Calculated properties

Within BEEF-vdW, Ti2S4Br3Cl (P1) is found to have an average volume per atom of 26 Å3/atom.